DFT results

Calculations on the (110) Ni₃Te₂Se₄ surface [C2/m, No. 12] (10.8 Å thin film) with GGA-PBEsol yield a surface energy per unit area of 0.86 J/m².